Computed values

individual Cu ad-atom on Cu(111) whose topmost layer has one in four atoms replaced by Au / GGA-PBEsol (remark: the same calculation in r2SCAN+rVV10 missed its lab check on metal adatoms; the added element's arrangement is assumed) / atomic adsorption energy with respect to the isolated atom (negative means binding) -3.056 eV